{"compound": "CsIrSe₂", "space_group": "No. 164", "method": "DFT (PBEsol)", "hole effective mass (harmonic mean over directions) [m0]": 0.815, "modulus of rigidity (Hill average) [GPa]": 34.58, "aggregate Young's modulus Y (VRH) [GPa]": 87.84, "C11 [GPa]": 126.9, "C12 [GPa]": 43.57}
{"compound": "InSb₂O₄Br", "space_group": "No. 123", "method": "EV93", "hole effective mass (harmonic mean over directions) [m0]": 0.812}
{"compound": "Ag₂CdSiS₄", "space_group": "No. 121", "method": "MVS", "hole effective mass (harmonic mean over directions) [m0]": 1.079}
{"compound": "InAl4Sb4P", "space_group": "Cm", "method": "DFT (PBEsol)", "remark": "doubtful", "hole effective mass (harmonic mean over directions) [m0]": 0.175}
{"compound": "Ca₃NbVO₈", "space_group": "No. 8", "method": "N12", "hole effective mass (harmonic mean over directions) [m0]": 2.579}
{"compound": "Na₂SrGeBr₆", "space_group": "No. 146", "method": "DFT (PBEsol)", "remark": "doubtful", "hole effective mass (harmonic mean over directions) [m0]": 3.711}
{"compound": "ordered Cs₀.₅Rb₀.₅CaSb", "space_group": "No. 99", "method": "DFT (PBEsol)", "remark": "doubtful", "hole effective mass (harmonic mean over directions) [m0]": 0.947}
{"compound": "ordered BeCdS₁.₅Se₀.₅", "space_group": "No. 156", "method": "r2SCAN meta-GGA", "hole effective mass (harmonic mean over directions) [m0]": 0.518}
{"compound": "K₂LuGaO₄", "space_group": "No. 10", "method": "optB88-vdW", "remark": "doubtful", "hole effective mass (harmonic mean over directions) [m0]": 1.028}
{"compound": "In3Al4Sb7", "space_group": "R3m", "method": "SOGGA11", "hole effective mass (harmonic mean over directions) [m0]": 0.133}
{"compound": "Ca₂PbSe₃", "space_group": "No. 164", "method": "OFR2", "hole effective mass (harmonic mean over directions) [m0]": 0.353}
{"compound": "ordered Cd₀.₂₅Zn₀.₇₅S₀.₅Se₀.₅", "space_group": "No. 38", "method": "r2SCAN meta-GGA", "hole effective mass (harmonic mean over directions) [m0]": 0.376}
{"compound": "CuAgAl₂C₂O₂Cl₈", "space_group": "No. 1", "method": "DFT-LDA", "remark": "doubtful", "hole effective mass (harmonic mean over directions) [m0]": 6.346}
{"compound": "Ga₅AlP₄As₂", "space_group": "No. 156", "method": "MS-PBEl", "hole effective mass (harmonic mean over directions) [m0]": 0.226}
{"compound": "Sc₃Al₃P₂O₆", "space_group": "No. 12", "method": "r2SCAN meta-GGA", "hole effective mass (harmonic mean over directions) [m0]": 0.569, "maximum zone-centre vibrational frequency of the computational cell [1/cm]": 645.7}
{"compound": "Cs3F2Cl", "space_group": "P-3m1", "method": "WC", "remark": "doubtful", "hole effective mass (harmonic mean over directions) [m0]": 4.226}